Calculated properties

Calculations on an N atom (in C6H16NSi; bonded to 2 C and Si) of reacted SiH3(NiPr2) (split into C6H16NSi (on Mo) and H (on Mo)) on Mo(110) (clean surface) (coverage = 0.89/nm2) with r²SCAN ΔSCF on r²SCAN+rVV10 geometries (remark: not checked against measurements; other products may be lower) yield a core-level N 1s binding-energy shift (relative to N bonded to 2 C and Si in gaseous SiH3(NiPr2), after adding the adsorbate-free surface's work function) of -1.05 eV, an initial-state part of the N 1s shift (relative to N bonded to 2 C and Si in gaseous SiH3(NiPr2), after adding the adsorbate-free surface's work function) of 1.18 eV and a final-state (screening) part of the N 1s shift (relative to N bonded to 2 C and Si in gaseous SiH3(NiPr2), after adding the adsorbate-free surface's work function) of -2.23 eV.

Calculations on As on the N site in beta-Si3N4 (charge 0, on the N site with 3 Si at 1.73 to 1.74 Å, atom: N with 3 Si at 1.75 to 1.76 Å, 4.8 Å from the defect) with PBEsol ΔSCF on r²SCAN geometries (remark: such values missed their lab check) yield a core-level N 1s binding-energy shift (relative to the same site in the perfect crystal) of 0.24 eV and a core-level N 1s binding-energy shift (relative to the mean over N's sites in the perfect crystal) of 0.33 eV.

Calculations on an N atom (in C2H6NSi; bonded to 2 C and Si; accepting an H bond from O) of the adsorbed product of the step O-SiH(NMe2)2* → O-SiH(NMeCH2)* + HNMe2 (earlier: SiH(NMe2)3 binds at O-H and loses NMe2 as HNMe2) on α-cristobalite SiO2(101) slab with single (Q3) silanols at a coverage of 4.9 nm⁻² (coverage = 0.61/nm2) with HSE06 ΔSCF on r²SCAN+rVV10 geometries (remark: not checked against measurements; the product may have lower forms) yield a core-level N 1s binding-energy shift (relative to N bonded to 2 C and Si in gaseous SiH(NMe2)3) of 0.69 eV.

With RPBE ΔSCF on r²SCAN+rVV10 geometries, we obtain for an N atom (bonded to 2 H, and to 2 Ru of the surface) of intact adsorbed NH2 on Ru(0001) slab with H adatoms in threefold fcc sites at full monolayer coverage (coverage = 0.99/nm2) (remark: not checked against measurements; at best metastable, as a reacted form is lower; a bond of the surface opens) a core-level N 1s binding-energy shift (relative to N bonded to 3 H in gaseous NH3, after adding the adsorbate-free surface's work function) of -2.50 eV.

With PBEsol ΔSCF on HSE06 geometries, we obtain for an N atom (bonded to 1 Si at 1.84 Å and 3 Ga at 1.97 to 2.06 Å; 2.4 Å from the defect's centre; 0.3 Å into the GaN from the interface at the N face (000-1) of GaN) at interstitial H (charge -1; 2.0 Å into the GaN from the interface at the N face (000-1) of GaN) in a stack of SiO2 on polar GaN surfaces (remark: atoms' shifts narrowly missed their lab check; one small model of the interface) a core-level N 1s binding-energy shift (relative to the mean line inside the GaN without the defect) of -0.50 eV, an initial-state part of the N 1s shift (relative to the mean line inside the GaN without the defect) of -0.61 eV and a final-state (screening) part of the N 1s shift (relative to the mean line inside the GaN without the defect) of 0.11 eV.

Calculations on an N atom (bonded to 2 C and Zr) of intact adsorbed ZrCp(NMe2)3 on bare Si(100), with buckled dimers (p(2×2)) (coverage 0.85 per nm²) with r²SCAN ΔSCF on r²SCAN+rVV10 geometries (remark: not checked against measurements; partly dissociated, with a bond stretched by over 18%) yield a core-level N 1s binding-energy shift (relative to N bonded to 2 C and Zr in gaseous ZrCp(NMe2)3) of 0.28 eV, an initial-state part of the N 1s shift (relative to N bonded to 2 C and Zr in gaseous ZrCp(NMe2)3) of 1.93 eV and a final-state (screening) part of the N 1s shift (relative to N bonded to 2 C and Zr in gaseous ZrCp(NMe2)3) of -1.65 eV.

Calculations on the N-N pair (N_i–N_i) in w-AlN (charge -2, atom: N with 1 N at 1.52 Å and 4 Al at 1.77 to 2.11 Å, part of the defect) with r²SCAN ΔSCF (remark: such values missed their lab check) yield a core-level N 1s binding-energy shift (relative to the perfect crystal) of -1.17 eV, an initial-state part of the N 1s shift (relative to the perfect crystal) of -1.20 eV and a final-state (screening) part of the N 1s shift (relative to the perfect crystal) of 0.03 eV.

Calculations on an N atom (bonded to 2 C and Si, and to Al of the surface; one of 2 alike) of intact adsorbed SiH2(NEt2)2 on bare α-Al2O3 (0001) substrate (coverage = 0.73/nm2) with PBEsol ΔSCF on r²SCAN+rVV10 geometries (remark: not checked against measurements; partly dissociated, with a bond stretched by over 18%) yield a core-level N 1s binding-energy shift (relative to N bonded to 2 C and Si in gaseous SiH2(NEt2)2) of -0.14 eV.

Calculations on the P-H pair (P_Si–H_i) in sinoite (Si2N2O) (charge 0, atom: N with 1 P at 1.69 Å and 2 Si at 1.73 to 1.76 Å, 1.7 Å from the defect) with PBEsol ΔSCF on r²SCAN geometries (remark: such values missed their lab check) yield a core-level N 1s binding-energy shift (relative to the perfect crystal) of 0.25 eV.

Calculations on the Si-F pair (Si_Ga–F_i) in wurtzite GaN [#186] (charge 0, atom: N with 1 Si at 1.83 Å, 3 Ga at 1.95 to 2.09 Å and 1 F at 2.30 Å, 1.8 Å from the defect) with r²SCAN ΔSCF (remark: such values missed their lab check) yield a core-level N 1s binding-energy shift (relative to the perfect crystal) of 0.06 eV, an initial-state part of the N 1s shift (relative to the perfect crystal) of -0.05 eV and a final-state (screening) part of the N 1s shift (relative to the perfect crystal) of 0.11 eV.

With PBEsol ΔSCF on HSE06 geometries, we obtain for an N atom (bonded to 1 Al at 1.91 Å and 3 Ga at 1.94 to 1.97 Å; 3.2 Å from the defect's centre; 6.1 Å into the Al0.25Ga0.75N from the interface at the N face (000-1) of Al0.25Ga0.75N) at an N vacancy (charge +1; 6.1 Å into the Al0.25Ga0.75N from the interface at the N face (000-1) of Al0.25Ga0.75N) in a stack of Al2O3 film on the Al0.25Ga0.75N(0001) substrate (remark: atoms' shifts narrowly missed their lab check; one small model of the interface; the glass has partly ordered) a core-level N 1s binding-energy shift (relative to the mean line inside the Al0.25Ga0.75N without the defect) of 0.40 eV, an initial-state part of the N 1s shift (relative to the mean line inside the Al0.25Ga0.75N without the defect) of 0.51 eV and a final-state (screening) part of the N 1s shift (relative to the mean line inside the Al0.25Ga0.75N without the defect) of -0.11 eV.

Calculations on an N atom (bonded to 2 Si at 1.73 Å and 1 Ga at 1.91 Å; 3.7 Å from the defect's centre; 1.2 Å into the amorphous Si3N4 from the interface at the metal face (0001) of Al0.25Ga0.75N) at interstitial H (charge -1; 0.9 Å into the amorphous Si3N4 from the interface at the metal face (0001) of Al0.25Ga0.75N) in a stack of Si3N4 on polar Al0.25Ga0.75N surfaces with HSE06 ΔSCF (remark: atoms' shifts narrowly missed their lab check; one small model of the interface; a bond of the stack has broken; includes this model's interface dipole) yield a core-level N 1s binding-energy shift (relative to the mean line inside the Al0.25Ga0.75N without the defect) of -0.75 eV.

With HSE06 ΔSCF, we obtain for an N atom (bonded to 2 Si at 1.61 to 1.64 Å with an angle of 142°; 2.7 Å from the defect's centre; 3.5 Å into the amorphous Si3N4 from the interface at the Ga face (0001) of GaN) at an N vacancy (charge 0; spin moment 1 μB; 5.1 Å into the amorphous Si3N4 from the interface at the Ga face (0001) of GaN) in a stack of Si3N4 on polar GaN surfaces (remark: atoms' shifts narrowly missed their lab check; one small model of the interface; the mean of any spin-split line; includes a wider rearrangement of the stack; atoms move off their sites) a core-level N 1s binding-energy shift (relative to the same atom without the defect) of -2.05 eV.

With PBEsol ΔSCF on r²SCAN+rVV10 geometries, we obtain for an N atom (in C2H6N; bonded to 2 C, and to Ga of the surface) of the adsorbed product of the step Hf(NMe2)4 → Hf(NMe2)3* + NMe2* on bare GaAs(110) (coverage 0.74 per nm²) (remark: not checked against measurements; the product may have lower forms) a core-level N 1s binding-energy shift (relative to N bonded to 2 C and Hf in gaseous Hf(NMe2)4) of -0.79 eV.

Calculations on an N atom (bonded to 3 Si at 1.74 to 1.79 Å; 3.2 Å from the defect's centre; 2.1 Å into the amorphous SiO2 from the interface) at a Si dangling bond (backed by three Si, a centre of the Pb family) (charge -1; 1.0 Å into the Si from the interface) in a stack of nitrided SiO2 on Si(001) with PBEsol ΔSCF on HSE06 geometries (remark: atoms' shifts narrowly missed their lab check; one small model of the interface) yield a core-level N 1s binding-energy shift (relative to the same atom without the defect) of -0.67 eV, an initial-state part of the N 1s shift (relative to the same atom without the defect) of -0.58 eV and a final-state (screening) part of the N 1s shift (relative to the same atom without the defect) of -0.09 eV.

With RPBE ΔSCF on r²SCAN+rVV10 geometries, we obtain for an N atom (in C10H28N5Ta; bonded to 2 C and Ta; N-C 1.45 to 1.46 Å, N-Ta 2.01 Å; one of 3 alike) of reacted Ta(NMe2)5 (split into C10H28N5Ta (on Ir and O) and 2 × H (on Ir)) on (2×2)-O_fcc/Ir(111) at θ_O = 0.25 (coverage = 0.98/nm2) (remark: not checked against measurements; other products may be lower) a core-level N 1s binding-energy shift (relative to N bonded to 2 C and Ta in gaseous Ta(NMe2)5, the mean over its unlike such atoms, after adding the adsorbate-free surface's work function) of 0.49 eV.